We ran DFT-PBEsol on the band of the C-H stretch of CH bonded to two C and Ru (4 modes per cell) at the reacting site before the step O-H* + O-Ru(EtCp)* → (O)2Ru* + EtCpH (earlier: Ru(EtCp)(dmpd) binds at O-H and loses dmpd as Hdmpd; dmpd = 2,4-dimethylpentadienyl) on amorphous SiO2 slab bearing 4.1 OH per square nanometer of surface (1.5 nm² surface cell) (remark: not checked against measurements; one small patch, and a learned potential made the glass) and found that its IR intensity per cell with the field normal to the surface is 3.8 km/mol.